1. palladium(II) fluoride (space group P21/c, no. 14): r2SCAN+rVV10 (remark: without LO-TO splitting) highest zone-center phonon 525 cm-1
2. Sc2CoNiAl (space group Imm2): DFT (r2SCAN) plasma energy (a) 5.8 eV, plasma energy (b) 3.7 eV, plasma energy (c) 2.8 eV